r²SCAN run on tantalum monoboride/β-Ga2O3 (001) interface finished: specific interface energy γi = 2.21 J/m2
r²SCAN run on LaGa2/germanium (110) interface finished: specific interface energy γi = 0.34 J/m2
r²SCAN run on PtGa2 on N-terminated diamond(111) finished: specific interface energy γi = 3.79 J/m2
r²SCAN run on tantalum/H-terminated diamond (110) interface finished: specific interface energy γi = 1.70 J/m2
r²SCAN run on Nb3Ga on In2AsP(001) finished: specific interface energy γi = -0.23 J/m2
r²SCAN run on TiZn2/zinc oxide (000-1) interface finished: specific interface energy γi = -0.76 J/m2
r²SCAN run on Y3Si5 on CdSe(0001) finished: specific interface energy γi = -1.17 J/m2
r²SCAN run on indium/aluminum nitride (0001) interface finished: specific interface energy γi = 1.65 J/m2
r²SCAN run on WSi2 on InAs(110) finished: specific interface energy γi = 1.98 J/m2
r²SCAN run on gadolinium disilicide/gallium nitride (10-10) interface finished: specific interface energy γi = 0.21 J/m2
r²SCAN run on iridium/indium phosphide (001) interface finished: specific interface energy γi = 0.40 J/m2
r²SCAN run on lithium/AlGaN2 (10-10) interface finished: specific interface energy γi = 0.25 J/m2
r²SCAN run on tungsten disilicide/silicon (110) interface, with Li segregated at the interface finished: specific interface energy γi = 1.46 J/m2
r²SCAN run on BeCo/α-Ga2O3 (11-20) interface finished: specific interface energy γi = -2.03 J/m2
r²SCAN run on PtGe on SiGe(001) finished: specific interface energy γi = 0.61 J/m2
r²SCAN run on ZrOs2/SiGe (110) interface finished: specific interface energy γi = 0.33 J/m2